We ran DFT (r2SCAN) on tetragonal Sc₂CoAg in P4/mmm (pressurized to 6 GPa) and found that its near-Fermi-level density of states (DOS, window half-width ≈ 0.2 eV) is 0.553 states/eV per atom, its mean Fermi speed is 4.985 10⁵ m/s, its spin polarization near the Fermi level is 23.32 % and its maximum local spin moment is 1.257 μB.

We ran WC on ScNiZn4 in P-6m2 (on the lattice of YNiZn4) and found that its near-Fermi-level density of states (DOS, window half-width ≈ 0.2 eV) is 0.585 states/eV per atom.

We ran HISS+SOC on La2CuSi in Amm2 and found that its near-Fermi-level density of states (DOS, window half-width ≈ 0.2 eV) is 0.890 states/eV per atom and its mean Fermi speed is 2.439 10⁵ m/s.

When D022 WNi₃ is calculated with MS2, the near-Fermi-level density of states (DOS, window half-width ≈ 0.2 eV) is 0.678 states/eV per atom and the mean Fermi speed is 3.068 10⁵ m/s.